{"compound": "a single Mo adatom on Cu(110) under 1.5% of biaxial compression", "method": "transition-state theory on RPBE with r2SCAN+rVV10's prefactor", "remark": "not checked against measurements; the adatom is metastable, as it's lower once it enters or rearranges the surface; functionals disagree on its spin; the prefactor is assumed, and may be tenfold off", "per-path rate constant for adatom exchange with a surface atom at 25 °C [s⁻¹]": 1.8e+10, "per-path rate constant for adatom exchange with a surface atom at 100 °C [s⁻¹]": 4.5e+10}